crystal & space group & system & theory & calculated electronic band gap [eV] \\
\hline
Bi$_{0.25}$Lu$_{0.75}$VO$_4$ & I4$_1$/amd, tetragonal & random mixed crystal & hybrid DFT (HSE06) & 4.07 \\